| formula | symmetry | case | theory | remark | result |
|---|---|---|---|---|---|
| α-cristobalite SiO2(101) with 4.9 single Si-OH groups per nm² | - | reaction O-Co(acac)2* + H2O → O-Co(OH)(acac)* + Hacac (co-reactant's ligand exchange; following O-H* + Co(acac)3 → O-Co(acac)2* + Hacac; the grafted Co is bonded to one O and one OH of the surface), surface supercell of 1.63 nm² | r2SCAN+rVV10 | a structure isn't fully relaxed | Co-O bond length of the newly formed bond in the product 1.82 Å; H-O bond length of the newly formed bond in the product 0.99 Å |
| zinc-blende Si0.5Ge0.5 | - | point defect Ag_Si, an ordered alloy, charge -1, spin 1, about C3v symmetry, nucleus: Ag with 4 Ge at 2.44 to 2.51 Å, part of the defect and with the most spin | hybrid DFT (HSE06) | transition-metal guests' couplings missed their lab check; the ground state is unsure; the orbital term is left out, and may be large | anisotropic ¹⁰⁷Ag hyperfine constant b (A∥ = a + 2b) 7.52 MHz |
| hydroxylated monoclinic HfO2(-111), with 2.3 terminal OH and 2.3 bridging OH per nm² | - | one impact of a neutral 25 eV Ar atom, incident along the normal, on a line that passes 0.89 Å from O 1.8 Å below the top and 1.97 Å from O 1.3 Å below the top, slab at 0 K, depths below the host's highest atom, negative above it | r2SCAN molecular dynamics | one trajectory, not a mean | distance between the projectile and the closest atom at time 37.8 fs 1.87 Å; distance between the projectile and the closest atom at time 52.5 fs 2.06 Å; distance between the projectile and the closest atom at time 94.5 fs 2.56 Å; distance between the projectile and the closest atom at time 111 fs 2.39 Å; distance between the projectile and the closest atom at time 127.5 fs 2.78 Å; distance between the projectile and the closest atom at time 160.5 fs 3.78 Å |
| vitreous SnO2 | - | reaction Sn-O + HCl → Sn-Cl + H-O of one molecule with one Sn-O bond, bond selected as typical, Sn–O distance 2.07 Å, first shell of 5 O for the attacked Sn and 3 Sn for the leaving O, Sn–O–Sn angles involving the bond 113°, 128° | rev-vdW-DF2 on r2SCAN+rVV10 geometries | the same calculation in r2SCAN+rVV10 missed its lab check on reaction energies; a learned potential made the glass; other bonds change too; the search is unsure in glasses with a metal; the molecule falls apart with no barrier; the attacked bond doesn't fully break; includes a lasting rearrangement of the glass | reaction energy relative to the gas-phase molecule and the pristine glass (negative = exothermic) 2.64 eV |
| clean AlSb(110) surface | - | reaction H2S(g) → SH* + H* (dissociative adsorption; SH goes to the Al atom and H to the Sb atom) at two bonded surface atoms (bare Al and bare Sb), surface supercell of 1.61 nm² | r2SCAN+rVV10 | this method missed its lab check on barriers | energy barrier measured from the adsorbed state 0.86 eV; ΔETS with reactants at infinite separation as reference -0.13 eV; energy barrier of the reverse step 0.68 eV |
| amorphous Ga-Zn-O with Ga:Zn = 2:1 | - | O atom (bonded to 1 Ga and 2 Zn; 3.02 Å from the defect) at an O vacancy (charge +2; the missing O was bonded to 3 Ga and 1 Zn; nearest metals Ga at 2.4 Å, Ga at 2.4 Å, Ga at 2.5 Å, Zn at 2.7 Å and Zn at 3.0 Å) | DFT (r2SCAN) | not checked against measurements; a learned potential made the glass; includes a lasting rearrangement of the glass; without the cell's charged background, about 0.2 eV higher per unit of positive charge; with the core hole its sign may differ | initial-state O 1s core-level binding energy shift relative to the O average in the defect-free film -0.28 eV; initial-state chemical shift of the O 1s XPS binding energy from the same atom's defect-free value 0.11 eV |
| monoclinic ZrO2 | P21/c | Au on Zr's site, charge -2, spin 1/2, about C1 symmetry, nucleus: Zr with 7 O at 2.07 to 2.30 Å, 3.05 Å from the atom with the most spin | hybrid DFT (HSE06) | - | Voronoi spin population of the atom -0.001 electrons; local s-channel spin population (PAW-sphere projection) -0.001 electrons; d contribution to the site's PAW-sphere spin magnetisation -0.001 electrons |
| bare cubic TaN(100), distorted | - | surface Ta atom (bonded to 4 N, and to O and C of the adsorbate; 0.5 Å below the adsorbate-free surface's top heavy atom; one of 2 alike) beside intact adsorbed CO2, coverage 0.65 per nm² | RPBE ΔSCF on r2SCAN+rVV10 geometries | its lab check passed, but had no case like this; the thin slab distorts; the surface is metastable, as it has a lower form; the slab is probably too thin, so it may be 0.4 eV off; a bond of the surface opens | Ta 4f7/2 binding energy shift relative to the substrate peak -0.23 eV |
| reaction 11/4 Hf(N(CH3)2)4(g) + 1/2 Si2Cl6(g) → Hf2Si(s) + 3/4 HfCl4(g) + 11 CH3NCH2(g) + 11/2 H2(g) | - | - | RPBE//rev-vdW-DF2 | this method missed its lab check, putting depositions too far uphill | ΔE_rxn (electronic) 11.49 eV; ΔrG at 200 °C, pi = 1 bar for every gas 0.23 eV; ΔrG at 300 °C, pi = 1 bar for every gas -1.73 eV; ΔrG at 400 °C, pi = 1 bar for every gas -3.69 eV |
| ordered Hf0.5Zr0.5O2 | Pc, No. 7 | Mg_Hf–N_O pair, polar orthorhombic phase, Hf and Zr in alternate (001) planes, charge +2, spin 1/2, on the O site with 2 Hf and 1 Zr at a mean 2.11 Å, about C1 symmetry, nucleus: Zr with 7 O at 2.09 to 2.29 Å, 3.02 Å from the atom with the most spin | PBEsol on HSE06 geometries | - | CQ(⁹¹Zr) -32.5 MHz; Voronoi spin population of the atom 0.014 electrons |
| silver (111) surface, bare before adsorption, with 1.2 × 10¹⁴ Br atoms/cm² adsorbed | - | removal of one surface atom as AgBr(g), cell area 0.86 nm² | RPBE//r2SCAN+rVV10 | not checked against measurements; an upper bound | removal energy of the most easily removed site found, with surface species providing any ligands 2.05 eV |
| a-Si3N4 with coverages of 4.3 nm⁻² for F and 4.3 nm⁻² for NH | - | etch step (*N)3SiF + Cl(g) → (*N)2SiClF + *N• (Cl• breaking the Si-N back bond, from the Si side), Si centre, initial bonds to F/N/N/N of 1.58/1.73/1.77/1.80 Å, 1.80 Å bond ruptured, surface supercell of 1.16 nm² | r2SCAN+rVV10 | one patch of a glass that a learned potential made; one site of one small amorphous model; the surface is metastable, as it has a lower form | vacuum-aligned HOMO level of the starting slab -6.24 eV; slab LUMO energy vs. vacuum before the reaction step -2.20 eV; Δμz per cell (TS − initial surface, z pointing out of the surface) -0.26 e Å; charge q on the reacting N at the TS geometry by Hirshfeld partitioning -0.33 e |
| the reaction CH3OH* → CH3O* + H* on Ru(0001) precovered with 2.0 CH2CHCHCH2 per nm² | - | 1.02 nm² cell | harmonic transition-state theory on r2SCAN+rVV10//rev-vdW-DF2 | the same calculation in rev-vdW-DF2 missed its lab check on clean surfaces' barriers | log₁₀ of the forward rate constant kf (s⁻¹) at 200 °C 9.0; log₁₀ of the forward rate constant kf (s⁻¹) at 300 °C 9.7; log₁₀ of the forward rate constant kf (s⁻¹) at 400 °C 10.1; log10 of the reverse rate constant in s⁻¹ at 300 °C, per site at unit coverages 3.4 |
| reaction Ir(Me-amd)(CO)2* → Ir(Me-amd)(CO)* + CO* on Ir(111) precovered with 11.2 Al per nm² | - | 1.61 nm² cell, Me-amd: N,N'-dimethylacetamidinate | rev-vdW-DF2 | the barrier may be far too high, as the path may not begin at the reactant's lowest pose; the surface itself rearranges; the search may have missed a lower arrangement of the layer | transition-state Ir–C bond length for the bond being broken 2.85 Å; TS imaginary mode frequency with a frozen slab (absolute value) 73 cm⁻¹; q_Bader(ads) at the TS -3.02 e; ZPVE correction to the forward barrier height -0.05 eV |
| Rh(cod)Cp adsorbed on Rh(111) precovered with 7.6 CO per nm² | - | 1.57 nm² cell, cod: 1,5-cyclooctadiene | rev-vdW-DF2 | - | net QTAIM charge on the adsorbate 0.60 e; ΔΦ (after minus before adsorption) -1.85 eV; maximum harmonic vibrational wavenumber of the adsorbate 3130 cm⁻¹ |
| amorphous indium gallium zinc oxide with an atomic ratio of In:Ga:Zn = 1:1:4 | - | O atom (bonded to 4 Zn; 2.82 Å from the defect) at an O vacancy with one H 2.9 Å away (charge -1; as H on metal; the missing O was bonded to 4 Zn; the metals nearest to the vacant site are Zn at 1.1 Å, Zn at 1.6 Å, Zn at 2.2 Å, Zn at 3.2 Å and Zn at 3.3 Å) | DFT (r2SCAN) | not checked against measurements; a learned potential made the glass; metals trap two of the electrons, and in HSE06 such forms are almost never as stable as charge +1; includes a lasting rearrangement of the glass; without the cell's charged background, about 0.2 eV higher per unit of positive charge; with the core hole its sign may differ | initial-state O 1s core-level binding energy shift relative to the O average in the defect-free film -0.24 eV; initial-state chemical shift of the O 1s XPS binding energy from the same atom's defect-free value -0.28 eV |
| Al(acac)Cl2* → AlCl2* + acac* on the Al-terminated Ni2Al3(10-11) surface | - | acac: acetylacetonate | r2SCAN+rVV10//rev-vdW-DF2 | this method puts whole depositions too far uphill | surface reaction energy ΔE, each adsorbate in its own cell 0.66 eV |
| bare a-Al2O3 surface | - | C atom (bonded to O and 2 C) of intact adsorbed acetylacetone (enol), 0.90 nm⁻² coverage | r2SCAN ΔSCF on r2SCAN+rVV10 geometries | not checked against measurements; one small patch, and a learned potential made the glass; at best metastable, as a reacted form is lower | C 1s core-level binding energy shift ΔEB referenced to C bonded to O and 2 C in the free Hacac molecule (1.31, 1.38 and 1.49 Å from its heavy neighbors) -0.62 eV; initial-state part of the C 1s shift (relative to C bonded to O and 2 C in gaseous Hacac, 1.31, 1.38 and 1.49 Å from its heavy neighbours) 0.15 eV; final-state (screening) part of the C 1s shift (relative to C bonded to O and 2 C in gaseous Hacac, 1.31, 1.38 and 1.49 Å from its heavy neighbours) -0.77 eV |
| AlN(10-10) with coadsorbed OH and H, one on each first-layer Al and N atom, respectively | - | surface O atom (bonded to H and Al, and to Hf of the adsorbate; donating an H bond to O; 0.1 Å above the adsorbate-free surface's top heavy atom) beside intact adsorbed Hf(NMe2)4, 1.08 nm⁻² coverage | r2SCAN+rVV10 | the surface is metastable, as it has a lower form; at best metastable, as a reacted form is lower | O-H bond distance 0.99 Å; O-Al bond distance 1.76 Å; r(O_surf–Hf_ads) 2.40 Å; length of the hydrogen bond donated to oxygen, measured between H and the acceptor 1.81 Å |
| amorphous In-Ga-Zn oxide (In:Ga:Zn = 4:1:1) | - | O atom (bonded to 3 In; 3.18 Å from the defect) at interstitial H (charge -1; as H on metal; nearest metals Zn at 1.7 Å, In at 1.8 Å, Ga at 2.8 Å, In at 3.3 Å and In at 3.4 Å) | LAK on r2SCAN geometries | such values missed their lab check; a learned potential made the glass; usually not the lowest form at this charge | ¹⁷O quadrupolar coupling constant C_Q 5.09 MHz |
| 4H-SiC | P63mc | As on Si's site next to a vacancy of Si, on the hexagonal site of Si and the quasi-cubic site of Si, net spin 2 μB at charge +1 and 3 μB at charge 0, in a metastable form at charge +1 | hybrid DFT (HSE06) | the same atoms are lower as another defect; may be a broken-symmetry spin state; the spin is unsure; such values missed their lab check | emission bandwidth at 0 K for electron capture by a center of charge +1 0.31 eV; spectral width of the emission at T = 0 K (h⁺ capture, initial q = 0) 0.32 eV |
| MoSSe bilayer sliding from AbA BcB to AbA CaC stacking, lower layer S-Mo-Se and upper layer Se-Mo-S from the bottom | - | P⊥ = 4 GPa, sites bottom → top, anions uppercase | optB86b-vdW | not checked against measurements | lattice constant a (taken from the isolated layer and kept fixed) 3.225 Å; change in the vacuum-to-vacuum electric potential difference, top minus bottom 155.3 mV; switchable vertical polarization in 2D (half the absolute difference in areal dipole density between the two states) 0.688 pC/m; C11 component of the monolayer's 2D stiffness tensor 127.1 N/m; C12 component of the monolayer's 2D stiffness tensor 28.4 N/m |
| half-monolayer (2×1) phase of O in triply coordinated sites on Mo(110) | - | N atom (in C8H21N2Si; bonded to H, C and Si) of reacted SiH2(NHtBu)2 (split into C8H21N2Si (on O) and H (on Mo)), 0.55 nm⁻² coverage | r2SCAN ΔSCF on r2SCAN+rVV10 geometries | its lab check passed, but had no case like this; other products may be lower | N 1s BE (vs. EF, one-point calibration to experiment) 398.50 eV |
| bare Cu2O(111) | - | recoil ejection of O from the surface, kick along the outward normal to the O atom, which has 4 O-Cu bonds to the surface and lies 1.14 Å below the highest atom, 1.24 nm² cell at 0 K, one trajectory after a recoil of 7.456 eV | r2SCAN molecular dynamics | - | magnetic moment from the spin density inside the O's atomic spheres at a simulation time of 65.62 fs 1.40 Bohr magnetons; magnetic moment from the spin density inside the O's atomic spheres at a simulation time of 86.62 fs 1.41 Bohr magnetons |